DFT results

Q: What does r2SCAN give for HfZr2N (Cmc2_1)?
A: The plasma frequency ω_p is 2.5 eV, the ⟨v_F²⟩^(1/2) is 0.27 ×10⁶ m/s, the sum of the spin-up and spin-down DOS at the Fermi energy is 0.59 per eV per atom, the dimensionless electron–phonon coupling (EPC) strength λ is 0.32, the electron–phonon transport coupling constant λ_tr is 0.35 and the phonon energy ħω where cumulative λ_tr(ω) reaches λ_tr/2 is 20 meV.

Task: estimate the r2SCAN result for Ba2Sb (I4/mmm).
Answer: plasma frequency along the a axis 2.4 eV and plasma frequency ω_p along c 0.53 eV

Task: estimate the PBEsol+SOC result for Ba2IrCu (R3m).
Answer: plasma frequency along the a axis 1.5 eV and plasma frequency ω_p along c 2.5 eV

Task: estimate the PBEsol result for MnSn (P6/mmm).
Answer: plasma frequency per spin channel 1.7 eV, density of states at the Fermi level per spin 0.47 per eV per atom, EPC constant λ (each spin) 0.50 and electron–phonon transport coupling constant λ_tr for carriers of either spin 0.45

Task: estimate the r2SCAN result for Nb3Te4 (P6_3/m).
Answer: plasma frequency along the a axis 0.46 eV and plasma frequency ω_p along c 2.8 eV

Task: estimate the r2SCAN result for SmPdZn (P-62m).
Answer: plasma frequency ω_p 3.8 eV, ⟨v_F²⟩^(1/2) 0.40 ×10⁶ m/s, logarithmic moment ω_ln of the Eliashberg function 9.8 meV, Allen–Dynes root-mean-square phonon frequency ω_2 12 meV, λ⟨ω²⟩ 90 meV² and phonon energy at which the cumulative electron-phonon coupling λ(ω) reaches half its total 10 meV